Computed values

crystal & system & method & remark & ground-state intrinsic atomic orbital charge q$_{IAO}$ of Zr [e] \\
\hline
ZrO$_{2}$ on Si(001) with an interfacial SiO$_{2}$ layer & Zr atom (bonded to 7 O at 2.03 to 2.42 Å; 5.1 Å into the amorphous ZrO2 from the SiO2/ZrO2 interface nearest the channel's lower face) in a stack & HSE06 & one small model of the interface & 1.63 \\